monoclinic gallia, selenium dopant on an oxygen site, global-minimum configuration found for each charge state by HSE06 (remark: not checked against measurements) -> hydrostatic strain-induced shift in formation energy for charge state q = 0 at ΔV/V = -1.5% 263 meV, hydrostatic strain-induced shift in formation energy for charge state q = 0 at ΔV/V = +1.5% -255 meV, strain-induced shift in formation energy under -2% in-plane biaxial strain on (001), charge state q = 0 346 meV, strain-induced shift in formation energy under +2% in-plane biaxial strain on (001), charge state q = 0 -324 meV, ΔE^f (q = 0, σ ∥ [100], ε = -1%) 19 meV, ΔE^f (q = 0, σ ∥ [100], ε = +1%) -19 meV
diamond cubic elemental silicon in Fd-3m, fluorine interstitial complexed with the fluorine interstitial, global-minimum configuration found for each charge state by HSE06 -> hydrostatic strain-induced shift in formation energy for charge state q = 0 at ΔV/V = -1.5% 135 meV, hydrostatic strain-induced shift in formation energy for charge state q = 0 at ΔV/V = +1.5% -132 meV, E_f(ε) − E_f(0) for charge state q = 0, biaxial strain ε = -2% in the (001) plane, most favorable orientation 95 meV, E_f(ε) − E_f(0) for charge state q = 0, biaxial strain ε = +2% in the (001) plane, most favorable orientation -475 meV, E_form(ε = -1%) − E_form(ε = 0), uniaxial σ ∥ [110], q = 0, lowest-energy orientation -5 meV, E_form(ε = +1%) − E_form(ε = 0), uniaxial σ ∥ [110], q = 0, lowest-energy orientation -226 meV
monoclinic HfO2 in P21/c, interstitial O next to interstitial O, in its lowest form at each charge by HSE06 (remark: the supercell may bias an open shell's anisotropy; not checked against measurements) -> change in charged-state formation energy at E_F = VBM, q = +1, hydrostatic ΔV/V = -1.5% 177 meV, change in charged-state formation energy at E_F = VBM, q = +1, hydrostatic ΔV/V = +1.5% -171 meV, E_form(ε_biax = -2%) − E_form(ε_biax = 0), (001) plane, q = +1, E_F = E_V 202 meV, E_form(ε_biax = +2%) − E_form(ε_biax = 0), (001) plane, q = +1, E_F = E_V -206 meV, ΔE^f (q = +1, E_F = E_v, σ ∥ [100], ε = -1%) 12 meV, ΔE^f (q = +1, E_F = E_v, σ ∥ [100], ε = +1%) -6 meV
hexagonal lanthanum(III) oxide in P-3m1, hydrogen interstitial complexed with a vacancy on the lanthanum sublattice, global-minimum configuration found for each charge state by HSE06 (remark: the pair may not be bound; not checked against measurements) -> change in charged-state formation energy at E_F = VBM, q = -4, hydrostatic ΔV/V = -1.5% 185 meV, change in charged-state formation energy at E_F = VBM, q = -4, hydrostatic ΔV/V = +1.5% -213 meV, E_form(ε_biax = -2%) − E_form(ε_biax = 0), (001) plane, q = -4, E_F = E_V 258 meV, E_form(ε_biax = +2%) − E_form(ε_biax = 0), (001) plane, q = -4, E_F = E_V -881 meV, formation energy at -1% strain under [100] uniaxial stress relative to the unstrained crystal, charge state -4, energetically most favourable orientation, Fermi level at the valence band maximum -117 meV, formation energy at +1% strain under [100] uniaxial stress relative to the unstrained crystal, charge state -4, energetically most favourable orientation, Fermi level at the valence band maximum -118 meV